{"compound": "tetragonal LiGe", "space_group": "I4₁/a", "method": "GGA-PBE", "ρ_calc [g/cm3]": 3.78, "signed distance to the hull of all other phases (positive above) [meV per atom]": -30, "cohesive energy per atom [eV per atom]": 2.96, "electronic DOS g(EF) [per eV per atom]": 0.12, "observed": "density = 3.75 g/cm³"}
{"compound": "cubic NaErSe₂", "space_group": "Fd3̄m", "method": "GGA-PBE", "ρ_calc [g/cm3]": 5.70}
{"compound": "trigonal KAl(CO₃)₂", "space_group": "P3̄m1", "method": "r2SCAN+rVV10", "ρ_calc [g/cm3]": 2.29, "signed distance to the hull of all other phases (positive above) [meV per atom]": 120, "cohesive energy per atom [eV per atom]": 5.73}
{"compound": "hexagonal MgZr", "space_group": "P6̄m2", "method": "GGA-PBE", "ρ_calc [g/cm3]": 4.29, "cohesive energy per atom [eV per atom]": 3.78, "electronic DOS g(EF) [per eV per atom]": 0.61}
{"compound": "tetragonal Li₃NiMn₂F₁₂", "space_group": "I4₁md", "method": "HSE", "ρ_calc [g/cm3]": 3.54}
{"compound": "tetragonal AgFeBr₄", "space_group": "P4̄2c", "method": "r2SCAN+U+rVV10", "ρ_calc [g/cm3]": 4.25}
{"compound": "hexagonal gadolinium nitride", "space_group": "P6₃/mmc", "method": "r²SCAN", "ρ_calc [g/cm3]": 9.18, "signed distance to the hull of all other phases (positive above) [meV per atom]": 117, "cohesive energy per atom [eV per atom]": 6.07, "electronic DOS g(EF) [per eV per atom]": 0.02, "observed": "GdN (NaCl type, Fm-3m): density = 9.1 g/cm³"}
{"compound": "monoclinic Ca₂CrRuO₆", "space_group": "P2₁/m", "method": "r2SCAN+U", "ρ_calc [g/cm3]": 4.94, "signed distance to the hull of all other phases (positive above) [meV per atom]": 23}
{"compound": "trigonal FeAuAl₃", "space_group": "P3m1", "method": "r²SCAN", "ρ_calc [g/cm3]": 7.07, "signed distance to the hull of all other phases (positive above) [meV per atom]": 103, "cohesive energy per atom [eV per atom]": 4.05, "electronic DOS g(EF) [per eV per atom]": 0.35}
{"compound": "monoclinic bismuth manganite", "space_group": "C2/c", "method": "r2SCAN+rVV10", "ρ_calc [g/cm3]": 8.62, "cohesive energy per atom [eV per atom]": 4.66, "electronic DOS g(EF) [per eV per atom]": 0.04, "observed": "BiMnO3 (perovskite): density = 8.43 g/cm³ (from unit-cell volume)"}
{"compound": "rhombohedral Sc₇NI₁₂", "space_group": "R3̄", "method": "r2SCAN+rVV10", "ρ_calc [g/cm3]": 5.00, "signed distance to the hull of all other phases (positive above) [meV per atom]": 23, "cohesive energy per atom [eV per atom]": 3.97, "electronic DOS g(EF) [per eV per atom]": 0.30}
{"compound": "Fe5Ti9O26", "space_group": "P-1", "method": "r2SCAN+U", "ρ_calc [g/cm3]": 4.48, "signed distance to the hull of all other phases (positive above) [meV per atom]": 46}
{"compound": "ε-Au₃In", "method": "r²SCAN", "ρ_calc [g/cm3]": 15.92, "signed distance to the hull of all other phases (positive above) [meV per atom]": 0, "cohesive energy per atom [eV per atom]": 3.31, "electronic DOS g(EF) [per eV per atom]": 0.31}
{"compound": "trigonal barium nitride hydride", "space_group": "P3̄m1", "method": "r2SCAN+rVV10", "ρ_calc [g/cm3]": 5.35, "cohesive energy per atom [eV per atom]": 3.63}
{"compound": "orthorhombic BaSrThO₄", "space_group": "Cmc2₁", "method": "r²SCAN", "ρ_calc [g/cm3]": 6.71, "signed distance to the hull of all other phases (positive above) [meV per atom]": 111, "cohesive energy per atom [eV per atom]": 6.36}
{"compound": "monoclinic La₂CuSnO₆", "space_group": "P2₁/c", "method": "r²SCAN", "ρ_calc [g/cm3]": 7.03, "signed distance to the hull of all other phases (positive above) [meV per atom]": 21, "cohesive energy per atom [eV per atom]": 5.81}